hexagonal molybdenum ditelluride by DFT-LDA → calculated band gap 0.74 eV [measured: band gap = 1.04 eV (unstrained, layered flake in photodetector)]
V3ZrS3Se5 in No. 8 by HSE06+D3(BJ) → calculated band gap 0.00 eV